amorphous Ta2O5 with 4.7 OH per 100 Å² of surface, reaction C5H13O3Si* + H2O → C5H14O3Si + OH* at a full inhibitor layer of trimethoxy(propyl)silane (bound by Si(nPr)(OMe)3 + H* → SiC5H13O2* + CH4O; 1.6 per nm²), 1.27 nm² supercell by r2SCAN+rVV10 (remark: one patch of a glass that a learned potential made; the slab has a lower form) => dTS(H–O) of the bond formed in the reaction 1.07 angstrom, dTS(O–Ta) of the bond formed in the reaction 2.15 angstrom, dTS(O–H) of the bond cleaved in the reaction 1.35 angstrom, dTS(O–Ta) of the bond cleaved in the reaction 2.47 angstrom, lower bound on the imaginary frequency of the transition state 56 cm⁻¹, zero-point correction to the activation energy measured from the separated reactants 0.05 eV
the reaction Co(tmeda)Cl2* + Al(CH3)2Cl* → Co(tmeda)Cl* + Al(CH3)2Cl2* on Al/Co-terminated CoAl(110), tmeda: tetramethylethylenediamine by harmonic transition-state theory on r2SCAN+rVV10//rev-vdW-DF2 (remark: the same calculation in rev-vdW-DF2 missed its lab check on barriers; a bond is so stretched that an adsorbate may be little more than its pieces; a pose with a barely broken bond is lower; the energy of spin polarization is rev-vdW-DF2's; close to its periodic image, so may depend on the cell's size; may be too high, as its change with spin is borrowed; only an estimate, as no saddle converged; the slab's lower magnetic state isn't used; further bonds break past the saddle) => log10 of the reverse rate constant in s⁻¹ at 300 °C, per site at unit coverages -3.8
amorphous InGaZnO4 of low density (4.75 g/cm³), O atom (bonded to 1 In, 1 Ga and 1 Zn; 2.86 Å from the defect) at interstitial H (charge +1; as a hydroxyl; nearest metals Ga at 2.4 Å, In at 2.7 Å, Zn at 2.9 Å, In at 2.9 Å and Zn at 3.2 Å) by HSE06 on r2SCAN geometries (remark: such values missed their lab check; a learned potential made the glass) => C_Q(¹⁷O) 5.29 MHz
the reaction Al(CH3)3F* → Al(CH3)3* + F* on W(110) by RPBE//rev-vdW-DF2 (remark: a pose with a barely broken bond is lower; only an estimate, as no saddle converged) => forward barrier Ea,fwd, referenced to the adsorbed reactant 0.12 eV
In2O3 (amorphous), In atom (bonded to 5 O; to 6 O without the defect; 3.22 Å from the defect) at interstitial H (charge -1; as a hydroxyl; nearest metals In at 2.7 Å, In at 2.9 Å, In at 2.9 Å, In at 3.0 Å and In at 3.2 Å) by LAK on r2SCAN geometries (remark: such values missed their lab check, which had only other elements; a learned potential made the glass; the structure isn't a minimum in HSE06; it may ionize in a larger cell; metals trap two of the electrons, and in HSE06 such forms are almost never as stable as charge +1; includes a lasting rearrangement of the glass; the sign means little, as η is near 1) => ¹¹⁵In nuclear quadrupole coupling constant (C_Q) -209 MHz
gas-phase reaction GaH2(OMe) → GaH + MeOH by r2SCAN-D4//PBE0-D3(BJ) (remark: not checked against measurements) => heat of reaction at 298 K (ΔH, negative if exothermic) 147.0 kJ mol⁻¹
inverse perovskite Ba3PbO, DFT-r2SCAN optimised crystal structure by LAK (remark: without dispersion, so weakly bound layers or chains may lie too far apart; its Fermi surface is small, so slight doping could change this greatly; it has a gap, or nearly one, in some functional, so may be no metal) => ρ₀ × λ, isotropic constant electron mean free path 528 ×10⁻¹⁶ Ω m²
isolated Co adatom on Cu(100) with 25% In in the top layer by r2SCAN+rVV10 (remark: not checked against measurements; the adatom is metastable, as it's lower once it enters or rearranges the surface; the added element's arrangement is assumed) => surface migration energy by the hopping mechanism, easiest direction 0.565 eV, exchange-mechanism migration barrier of the adatom at the surface 0.339 eV
rutile TiO2 with 2 O replaced by N, plus 1 O vacancy, per 8 formula units, stress-free orthorhombic cell (Imm2), most stable ordering examined, axes of the rutile prototype with a ≤ b, constant-strain values for one domain at 0 K by LDA (remark: the same calculation in r2SCAN+rVV10 missed its lab check; undoped rutile TiO2 comes out much too soft) => large-signal permittivity along c over ±1 MV/cm 82.7, induced polarisation along the c axis at 1 MV/cm 7.23 μC/cm², charged energy density for a c-axis field of 1 MV/cm 3.57 J/cm³
gaseous HNEtMe, name: ethylmethylamine by r2SCAN-D4//ωB97X-D3(BJ) (remark: this method's mean absolute error is over its lab check's limit) => ionisation energy (vertical) 8.54 eV
one Fe atom on free-standing monolayer 1H-WSe2 with one Se vacancy in the upper face, where it lands from above by r2SCAN+rVV10 (remark: this method missed its lab check) => vertical displacement from the sheet midplane, upward positive 1.74 angstrom
Si in Fd-3m, interstitial Mg at the Frank partial of interstitial type, Burgers vector 1/3⟨111⟩, line along ⟨110⟩, fault plane (111), core structure: 5/7 ring, with every atom fourfold, one defect per 15.4 Å of line by HSE06 on r2SCAN geometries (remark: the same calculation in r2SCAN missed its lab check) => binding energy to the dislocation (positive = attractive) at a Fermi level 0.19 eV above the VBM 0.74 eV, binding energy to the dislocation (positive = attractive) at a Fermi level 0.8 eV above the VBM 1.23 eV
non-crystalline In–Ga–Zn oxide with [In]:[Ga]:[Zn] = 3:1:2, Zn atom (bonded to 4 O at 1.92 to 2.02 Å), pristine structure from quench run 2 by LAK on r2SCAN geometries (remark: such values missed their lab check; a learned potential made the glass) => C_Q (e²qQ/h) of ⁶⁷Zn 11.2 MHz
Zn adatom on free-standing graphene with a divacancy having 4 edge C atoms substituted by O, at the relaxed adatom position by r2SCAN+rVV10 (remark: this method missed its lab check) => atom–sheet distance, measured from the sheet's mid-plane 2.85 angstrom
As1 In1 in #216, (111) intrinsic stacking fault, 2% in-plane biaxial compression, periodic images 50 Å apart by HSE06 on r2SCAN geometries (remark: not checked against measurements; a shift away from the gap comes only from the repetition) => calculated band gap reduction -0.002 eV, valence band edge shift with respect to the perfect crystal 0.008 eV, conduction band minimum relative to that of the pristine bulk 0.010 eV
tmm adsorbed on Ru(10-15), tmm: trimethylenemethane by rev-vdW-DF2 (remark: this method missed its lab check) => ΔEf [CH4(g)/H2(g) reference] 1.90 eV
anatase TiO2, Mg atom occupying a Ti lattice site (Mg_Ti), charge -1, spin 1/2, about C2v symmetry, nucleus: O with 3 Ti at 1.93 to 1.99 Å, 2.71 Å from the atom with the most spin, mean of 4 alike by HSE06 (remark: this charge is never the stable one) => isotropic hyperfine interaction with the oxygen-17 nucleus -9.14 MHz, b(¹⁷O) in A∥ = a + 2b -6.38 MHz, CQ(¹⁷O) -1.20 MHz, ηQ 0.72, spin density integrated over the atom's Voronoi cell 0.036 electrons, integrated s spin density inside the atomic PAW sphere 0.001 electrons
Pca2₁ ZrO2 with 3.12% Ga on cation sites and 1.56% F on anion sites, no applied stress, one quasirandom Zr31GaO63F supercell, lowest-energy route found for polarity inversion of 32 f.u., path unconstrained by r2SCAN (remark: not checked against measurements) => polarization reversal barrier 32.1 meV per formula unit
gas-phase dissociative electron attachment e⁻ + iPr → C3H6 + H⁻, parent molecule: isopropyl radical by B2GP-PLYP-D3(BJ)//ωB97X-D3(BJ) (remark: not checked against measurements) => thermodynamic threshold (T = 0 K) 1.01 eV
planar-constrained hexagonal h-AlN with 8.33% of the cations replaced by In, zero pressure, one Al44In4N48 SQS by r2SCAN+rVV10 => cell volume normalised by the number of cation sites 20.23 Å^3, c/a axial ratio 1.273
the reaction CH2C(C)C* → CHC(C)C* + H* on Ni(111) by harmonic transition-state theory on rev-vdW-DF2 (remark: this method missed its lab check on barriers) => log10(kf/s⁻¹) at 200 °C 4.1, log10(kf/s⁻¹) at 300 °C 5.6, log10(kf/s⁻¹) at 400 °C 6.7, log10 of the reverse rate constant in s⁻¹ at 300 °C, per site at unit coverages 8.6
clean (110)-oriented RuAl surface, surface Ru atom (bonded to 6 Al and 4 Ru, and to C and O of the adsorbate; 0.1 Å above the adsorbate-free surface's top heavy atom) beside intact adsorbed CF3COOH, coverage 1.00 × 10¹⁴ cm⁻² by r2SCAN ΔSCF on r2SCAN+rVV10 geometries (remark: its lab check passed, but had no case like this) => Ru 3d5/2 BE shift from the substrate signal 0.54 eV, initial-state term of ΔEB(Ru 3d5/2) relative to the substrate line 0.51 eV, relaxation contribution to the Ru 3d5/2 chemical shift with respect to the substrate peak 0.03 eV
beta-Ga2O3 in C2/m, Ba on Ga's site, on the 4i site with 4 O neighbours at a mean 1.85 Å by HSE06 => d_min(Ba–O), q = +2 2.44 angstrom, off-centre displacement of the Ba atom at charge +2 1.06 angstrom, d_min(Ba–O), q = -1 2.31 angstrom, off-centre displacement of the Ba atom at charge -1 0.11 angstrom
gas-phase reaction Si(CH3)3(N(C(CH3)(NCH(CH3)2))(CH(CH3)2)) → CH3CH(CH3)NC(CH3)NC(CH3)CH3 + SiH(CH3)3 by optB88-vdW//PBE0-D3(BJ) (remark: the same calculation in ωB97M-V missed its lab check on main-group barriers) => enthalpy of activation at 298 K for a single step 197.8 kJ mol⁻¹